Calculated properties

β-Si3N4(0001) with 6.0 OH and 6.0 NH per nm², tetrakis(dimethylamido)hafnium adsorbed on a full inhibitor layer of (dimethylamino)trimethylsilane (bound by SiMe3(NMe2) + H* → SiC3H9* + C2H7N; 2.0 per nm²), less one molecule per cell,, 1.50 nm² cell / transition-state theory on rev-vdW-DF2//r²SCAN+rVV10 (remark: not checked against measurements; the slab has a lower form; with estimated vibrations) / activation energy of non-dissociative desorption at 250 °C (Arrhenius) 1.04 eV / log10 of the molecular desorption rate constant in s⁻¹ at 150 °C 7.5 / log10 of the molecular desorption rate constant in s⁻¹ at 250 °C 9.8 / log10 of the molecular desorption rate constant in s⁻¹ at 350 °C 11.4
OH-terminated amorphous SiO2 (4.1 OH nm⁻²), MoCl5 adsorbed on a full inhibitor layer of butanoic acid (bound by nPrCOOH + OH* → C4H7O2* + H2O; 3.4 per nm²), 1.45 nm² of surface per supercell / transition-state theory on optB88-vdW//r²SCAN+rVV10 (remark: not checked against measurements; one patch of a glass that a learned potential made; the slab has a lower form; with estimated vibrations) / activation energy of non-dissociative desorption at 400 °C (Arrhenius) 1.37 eV / log10 of the molecular desorption rate constant in s⁻¹ at 250 °C 4.3 / log10 of the molecular desorption rate constant in s⁻¹ at 400 °C 7.3 / log10 of the molecular desorption rate constant in s⁻¹ at 550 °C 9.2
OH-terminated amorphous HfO2 (6.7 OH nm⁻²), (cyclopentadienyl)tris(dimethylamido)hafnium adsorbed on a full inhibitor layer of ethanethiol (bound by EtSH + OH* → C2H5S* + H2O; 3.3 per nm²), 1.19 nm² of surface per supercell / transition-state theory on rev-vdW-DF2//r²SCAN+rVV10 (remark: not checked against measurements; one patch of a glass that a learned potential made; with estimated vibrations) / activation energy of non-dissociative desorption at 250 °C (Arrhenius) 0.66 eV / log10 of the molecular desorption rate constant in s⁻¹ at 150 °C 11.2 / log10 of the molecular desorption rate constant in s⁻¹ at 250 °C 12.7
clean (111) facet of Cu, bis(ethylcyclopentadienyl)ruthenium adsorbed on a full inhibitor layer of pyrrole (bound by pyrrole → C4H4N* + ½ H2; 4.0 per nm²), 1.48 nm² of surface per supercell / transition-state theory on r²SCAN+rVV10 (remark: not checked against measurements; with estimated vibrations) / activation energy of non-dissociative desorption at 250 °C (Arrhenius) 0.90 eV / lg(A/s⁻¹) for desorption of the undissociated molecule, T = 250 °C 18.2 / log10 of the molecular desorption rate constant in s⁻¹ at 150 °C 7.5 / log10 of the molecular desorption rate constant in s⁻¹ at 250 °C 9.6 / log10 of the molecular desorption rate constant in s⁻¹ at 350 °C 11.0
clean TiN(100), Mo(C6H6)2 adsorbed on a full inhibitor layer of bis(dimethylamino)dimethylsilane (bound by SiMe2(NMe2)2 → SiC4H12N* + C2H6N*; 1.1 per nm²), less one molecule per cell,, 1.78 nm² of surface per supercell / transition-state theory on r²SCAN+rVV10 (remark: not checked against measurements; a structure isn't fully relaxed; its electronic state is in doubt; with estimated vibrations) / activation energy of non-dissociative desorption at 250 °C (Arrhenius) 0.87 eV / lg(A/s⁻¹) for desorption of the undissociated molecule, T = 250 °C 16.4 / log10 of the molecular desorption rate constant in s⁻¹ at 150 °C 6.1 / log10 of the molecular desorption rate constant in s⁻¹ at 250 °C 8.1 / log10 of the molecular desorption rate constant in s⁻¹ at 350 °C 9.4
clean (110) facet of W, tetrakis(dimethylamido)molybdenum adsorbed on a full inhibitor layer of bis(dimethylamino)dimethylsilane (bound by SiMe2(NMe2)2 → SiC4H12N* + C2H6N*; 1.3 per nm²), less one molecule per cell,, 1.48 nm² of surface per supercell / transition-state theory on rev-vdW-DF2//r²SCAN+rVV10 (remark: not checked against measurements; the inhibitors move aside, over an unknown barrier; with estimated vibrations) / activation energy of non-dissociative desorption at 250 °C (Arrhenius) 2.69 eV / log10 of the molecular desorption rate constant in s⁻¹ at 150 °C -9.0 / log10 of the molecular desorption rate constant in s⁻¹ at 250 °C -2.8 / log10 of the molecular desorption rate constant in s⁻¹ at 350 °C 1.3
clean (0001) facet of Ru, MoCl5 adsorbed on a full inhibitor layer of butanal (bound by butanal → C4H7O* + ½ H2; 3.8 per nm²), less one molecule per cell,, 1.57 nm² of surface per supercell / transition-state theory on optB88-vdW//r²SCAN+rVV10 (remark: not checked against measurements; the inhibitors move aside, over an unknown barrier; with estimated vibrations) / activation energy of non-dissociative desorption at 400 °C (Arrhenius) 3.64 eV / log10 of the molecular desorption rate constant in s⁻¹ at 250 °C -16.5 / log10 of the molecular desorption rate constant in s⁻¹ at 400 °C -8.6 / log10 of the molecular desorption rate constant in s⁻¹ at 550 °C -3.7
OH-terminated amorphous Al2O3 (7.2 OH nm⁻²), Mo(CO)6 adsorbed on a full inhibitor layer of butyl(dimethylamino)dimethylsilane (bound by SiMe2(nBu)(NMe2) + H* → SiC6H15* + C2H7N; 2.7 per nm²), 1.11 nm² of surface per supercell / transition-state theory on HSE06-D3(BJ)//r²SCAN+rVV10 (remark: not checked against measurements; one patch of a glass that a learned potential made; the slab has a lower form; with estimated vibrations) / activation energy of non-dissociative desorption at 250 °C (Arrhenius) 0.39 eV / log10 of the molecular desorption rate constant in s⁻¹ at 150 °C 11.8 / log10 of the molecular desorption rate constant in s⁻¹ at 250 °C 12.7
hydroxylated monoclinic ZrO2(-111) with 4.5 bridging OH nm⁻², bis(ethylcyclopentadienyl)ruthenium adsorbed on a full inhibitor layer of ethanol (bound by EtOH + OH* → C2H5O* + H2O; 4.5 per nm²), less one molecule per cell,, 1.33 nm² of surface per supercell / transition-state theory on HSE06-D3(BJ)//r²SCAN+rVV10 (remark: not checked against measurements; with estimated vibrations) / activation energy of non-dissociative desorption at 250 °C (Arrhenius) 0.90 eV / log10 of the molecular desorption rate constant in s⁻¹ at 150 °C 7.5 / log10 of the molecular desorption rate constant in s⁻¹ at 250 °C 9.6 / log10 of the molecular desorption rate constant in s⁻¹ at 350 °C 11.0
clean (110) facet of Mo, tricarbonyl(trimethylenemethane)ruthenium adsorbed on a full inhibitor layer of trimethoxy(propyl)silane (bound by Si(nPr)(OMe)3 → SiC5H13O2* + CH2O* + ½ H2; 2.0 per nm²), 1.54 nm² of surface per supercell / transition-state theory on optB88-vdW//r²SCAN+rVV10 (remark: not checked against measurements; with estimated vibrations) / activation energy of non-dissociative desorption at 250 °C (Arrhenius) 0.73 eV / log10 of the molecular desorption rate constant in s⁻¹ at 150 °C 8.8 / log10 of the molecular desorption rate constant in s⁻¹ at 250 °C 10.5 / log10 of the molecular desorption rate constant in s⁻¹ at 350 °C 11.6
amorphous MoO3 with an OH density of 4.1 nm⁻², as a model of native Mo oxide, HfCl4 adsorbed on a full inhibitor layer of aniline (bound by aniline + OH* → C6H6N* + H2O; 2.7 per nm²), 1.46 nm² of surface per supercell / transition-state theory on HSE06-D3(BJ)//r²SCAN+rVV10 (remark: not checked against measurements; one patch of a glass that a learned potential made; with estimated vibrations) / activation energy of non-dissociative desorption at 250 °C (Arrhenius) 1.36 eV / log10 of the molecular desorption rate constant in s⁻¹ at 150 °C 1.6 / log10 of the molecular desorption rate constant in s⁻¹ at 250 °C 4.7 / log10 of the molecular desorption rate constant in s⁻¹ at 350 °C 6.8
bare Pt(111), HfCl4 adsorbed on a full inhibitor layer of bis(dimethylamino)dimethylsilane (bound by SiMe2(NMe2)2 → SiC6H17N2* + ½ H2; 1.2 per nm²), less one molecule per cell,, 1.67 nm² cell / transition-state theory on optB88-vdW//r²SCAN+rVV10 (remark: not checked against measurements; a better pose may have been missed; with estimated vibrations) / activation energy of non-dissociative desorption at 250 °C (Arrhenius) 2.02 eV / log10 of the molecular desorption rate constant in s⁻¹ at 150 °C -6.9 / log10 of the molecular desorption rate constant in s⁻¹ at 250 °C -2.3 / log10 of the molecular desorption rate constant in s⁻¹ at 350 °C 0.8